First-principles data

| compound | theory | remark | result |
|---|---|---|---|
| AlCo on amorphous Al2O3 | r2SCAN meta-GGA | a learned potential made the glass; this method failed a lab check: effective work function on HfO₂ | Φ_m,eff 3.76 eV |
| TiSi2 (010) [Cmcm] contact to Ge2As2Te5 (0001) | r²SCAN+rVV10 with HSE06 band edges | this method failed a lab check: a barrier's change between two metals on one substrate | n-type Schottky barrier -0.0418 eV; p-type Schottky barrier 0.493 eV |
| I4/mmm Ca4Sb2O(001) on Fm-3m PbS(100) | r²SCAN+rVV10 with HSE06 band edges | - | hole barrier from Ca4Sb2O into PbS 0.338 eV; electron barrier from PbS into Ca4Sb2O 1.26 eV |
| InSe (0001) [P63/mmc]/SrSiO3 (100) heterostructure, coincidence cell 3 | r²SCAN+rVV10 with HSE06 band edges | - | hole barrier from InSe into SrSiO3 1.27 eV; electron barrier from SrSiO3 into InSe -4.07 eV |